Calculations on an O atom (in C6H15O3Si; bonded to C and Si; accepting an H bond from O) of the adsorbed product of the step O-H* + Si(OEt)4 → O-Si(OEt)3* + EtOH on non-crystalline SiO₂ carrying 4.1 OH per nm² of surface (surface coverage 0.69 nm⁻²) with HSE06 ΔSCF on r²SCAN+rVV10 geometries (remark: its lab check passed, but had no case like this; one small patch, and a learned potential made the glass; the surface is metastable, as it has a lower form; the product may have lower forms) yield a core-level O 1s binding energy (from the vacuum level of the adsorbate-free surface, calibrated to one measured line) of 538.14 eV and a core-level O 1s binding-energy shift (relative to the substrate's own line) of -0.03 eV.
Calculations on an O atom (in C5H7O2; bonded to C, and to 2 Hf of the surface) of reacted acetylacetone (enol) (split into C5H7O2 (on Hf) and H (on O)) on bare monoclinic-phase HfO₂ (001) substrate (surface coverage 0.95 nm⁻²) with HSE06 ΔSCF on r²SCAN+rVV10 geometries (remark: its lab check passed, but had no case like this; the surface is metastable, as it has a lower form; other products may be lower) yield a core-level O 1s binding energy (from the vacuum level of the adsorbate-free surface, calibrated to one measured line) of 538.24 eV and a core-level O 1s binding-energy shift (relative to the substrate's own line) of 2.19 eV.
Calculations on a surface O atom (bonded to 2 Al, and to Mo of the adsorbate; 0.1 Å below the adsorbate-free surface's top heavy atom) beside the adsorbed product of the step MoF6 → MoF5* + F* on pristine α-Al₂O₃(0001) (surface coverage 0.73 nm⁻²) with r²SCAN ΔSCF on r²SCAN+rVV10 geometries (remark: its lab check passed, but had no case like this; the product may have lower forms; less sure, as electrons probably drifted into a level that the hole pulls down) yield a core-level O 1s binding energy (from the vacuum level of the adsorbate-free surface, calibrated to one measured line) of 536.31 eV, a core-level O 1s binding-energy shift (relative to the substrate's own line) of 0.97 eV and a final-state (screening) part of the O 1s shift (relative to the substrate's own line) of -1.29 eV.